Ti8Mo2Rh [C2/m] was studied in r2SCAN, where its Ti–Mo nearest-neighbor distance equals 2.50 angstrom, its Ti–Rh nearest-neighbor distance equals 2.56 angstrom and its first-neighbor distance r(Ti–Ti) equals 2.66 angstrom.

Within r2SCAN+rVV10, UBa2Rb3Se6 [C2/m] is found to have a U–Se nearest-neighbor distance of 2.79 angstrom, a Ba–Se nearest-neighbor distance of 3.25 angstrom and a Rb–Se nearest-neighbor distance of 3.38 angstrom.

MgPdCuAl [F-43m] was studied in r2SCAN, where its Mg–Cu nearest-neighbor distance equals 2.65 angstrom, its Mg–Pd nearest-neighbor distance equals 2.65 angstrom and its Pd–Al nearest-neighbor distance equals 2.65 angstrom.

Within r2SCAN, Al3Zn4MgCa2 [P-4m2] is found to have a Zn–Al nearest-neighbor distance of 2.49 angstrom, a Mg–Zn nearest-neighbor distance of 2.65 angstrom and a Ca–Al nearest-neighbor distance of 3.25 angstrom.

Sn3HgTl2Cl8 [R3m] was studied in r2SCAN+rVV10, where its Sn–Cl nearest-neighbor distance equals 2.69 angstrom, its Tl–Cl nearest-neighbor distance equals 2.93 angstrom and its Hg–Cl nearest-neighbor distance equals 3.36 angstrom.

Within r2SCAN, 2H-InCuO2 is found to have a Cu–O nearest-neighbor distance of 1.83 angstrom and an In–O nearest-neighbor distance of 2.18 angstrom.

MnSnSbO6 [C2/c] was studied in r2SCAN+U, where its Sb–O nearest-neighbor distance equals 1.96 angstrom, its Mn–O nearest-neighbor distance equals 1.98 angstrom and its Sn–O nearest-neighbor distance equals 2.01 angstrom.

Within r2SCAN, Mn2TiSi [P4/mmm] is found to have a Mn–Si nearest-neighbor distance of 2.56 angstrom and a Mn–Ti nearest-neighbor distance of 2.56 angstrom.

Zr6IrSe2 [P-62m] was studied in r2SCAN, where its Zr–Ir nearest-neighbor distance equals 2.65 angstrom and its Zr–Se nearest-neighbor distance equals 2.86 angstrom.

In3Pt4Sr2Ge [P-4m2] was studied in r2SCAN, where its Pt–Ge nearest-neighbor distance equals 2.62 angstrom, its Pt–In nearest-neighbor distance equals 2.62 angstrom and its Sr–Pt nearest-neighbor distance equals 3.42 angstrom.

C8H16Cl2N4O2 [P21] was studied in r2SCAN+rVV10, where its H–O nearest-neighbor distance equals 0.97 angstrom, its H–N nearest-neighbor distance equals 1.03 angstrom, its C–H nearest-neighbor distance equals 1.08 angstrom, its first-neighbor distance r(N–N) equals 1.31 angstrom, its C–N nearest-neighbor distance equals 1.35 angstrom and its C–O nearest-neighbor distance equals 1.40 angstrom.

Within r2SCAN+rVV10, C32H22As2N4O2 [P-1] is found to have a C–H nearest-neighbor distance of 1.08 angstrom, a C–N nearest-neighbor distance of 1.34 angstrom, a first-neighbor distance r(C–C) of 1.38 angstrom and an As–O nearest-neighbor distance of 1.72 angstrom.

Within r2SCAN, InAg2EuS4 [I-42m] is found to have an In–S nearest-neighbor distance of 2.48 angstrom, an Ag–S nearest-neighbor distance of 2.54 angstrom and a Eu–S nearest-neighbor distance of 2.98 angstrom.

Within r2SCAN+rVV10, La6AlTe2 [P-62m] is found to have a La–Al nearest-neighbor distance of 3.10 angstrom and a La–Te nearest-neighbor distance of 3.32 angstrom.

Within r2SCAN, Hf4CoNiP2 [Pm] is found to have a Ni–P nearest-neighbor distance of 2.28 angstrom, a Co–P nearest-neighbor distance of 2.31 angstrom, a Hf–Co nearest-neighbor distance of 2.60 angstrom and a Hf–Ni nearest-neighbor distance of 2.66 angstrom.

Within r2SCAN+rVV10, ordered In0.875Al0.125Sb [F-43m] is found to have an Al–Sb nearest-neighbor distance of 2.71 angstrom and an In–Sb nearest-neighbor distance of 2.80 angstrom.